DFT results

1. TlPH2Se2 (C2/m): r²SCAN+rVV10 mean atomic volume 21 Å^3/atom
2. Ta6ReTc (I4/mmm): r2SCAN meta-GGA mean atomic volume 17 Å^3/atom
3. Th3Au4 (R-3): r2SCAN meta-GGA mean atomic volume 25 Å^3/atom
4. CsBiGeCl6 (P312): r²SCAN+rVV10 mean atomic volume 35 Å^3/atom
5. SrCaCu2O4 (Amm2): r2SCAN meta-GGA mean atomic volume 13 Å^3/atom
6. RbCu2SnF8 (P-1): r²SCAN+U mean atomic volume 16 Å^3/atom
7. C7H6Cl3NO (P212121): r²SCAN+rVV10 mean atomic volume 12 Å^3/atom
8. Ba2FePtO6 (R-3m): r²SCAN+U mean atomic volume 14 Å^3/atom